Calculated properties

We ran r2SCAN+rVV10 on a W atom (in F5W; bonded to 5 F, and to O of the surface) of the adsorbed product of the step O-H* + WF6 → O-WF5* + HF on (2×1)-reconstructed Ge(100) surface with one Ge–OH and one Ge–H per dimer, all Ge–OH on the same side of the row (surface coverage 0.78 nm⁻²) (remark: the product may have lower forms) and found that its smallest bonded W–F distance is 1.84 Å, its d$_{max}$(W–F) is 1.89 Å, its bond length between adsorbate W and surface O is 1.80 Å and its height z (z = 0 at the top heavy atom of the adsorbate-free surface) is 1.0 Å.